Crystal & Space group & Theory & Result \\
\hline
Ge₇MgRh₃ & R3̄c, #167 & r2SCAN meta-GGA & worst-axis resistivity scaling figure of merit ρ_0 × λ 50.8 ×10⁻¹⁶ Ω m² \\
Ir₂Ti₃Zn & P3̄m1, #164 & r2SCAN meta-GGA & Ti 3d orbital occupancy per atom 2.9; mean energy of the filled titanium 3d states measured from the Fermi level -2.56 eV; Ir 5d orbital occupancy per atom 8.0; mean energy of the filled iridium 5d states measured from the Fermi level -3.70 eV; Zn 3d orbital occupancy per atom 9.9; mean energy of the filled zinc 3d states measured from the Fermi level -7.77 eV \\
Al₂Rh₂Sr & P4/nmm, #129 & r2SCAN meta-GGA & calculated energy gap 0.00 eV \\
AlAuBaSr & R3m, #160 & r2SCAN+rVV10 & worst-axis resistivity scaling figure of merit ρ_0 × λ 47.8 ×10⁻¹⁶ Ω m²; spin polarization P of the electric current -13 % \\